First-principles data

formula & symmetry & case & method & remark & result \\
\hline
B4SbP3 & P-43m & - & HSE & - & calculated widest gap near the Fermi level 1.671 eV; calculated gap between filled and empty levels 1.671 eV \\
TiSiC2 & R3m, No. 160 & substitutional B impurity at the C site (B_C) (next to 1 Si and 3 Ti), 1 in every 14 substituted & GGA-PBEsol & doubtful & net spin moment of the cell 1 μB \\